Simulation summary

Mo2CoS4 (C2/m), (110) surface, 9.2 Å film; r2SCAN meta-GGA; calculated band gap: 0.00 eV
C54 titanium disilicide (Fddd); DFT-LDA; density of states within about 0.2 eV of the Fermi level: 0.363 states/eV per atom
Fe12SnPbBi2 (P-6m2); DFT (PBE); density of states within about 0.4 eV of the Fermi level: 0.653 states/eV per atom; spin polarisation near the Fermi level: -7.09 %; largest spin moment on one atom: 2.403 μB
InGaSe2 (R3m); MS2; mean electron mass: 0.11 electron masses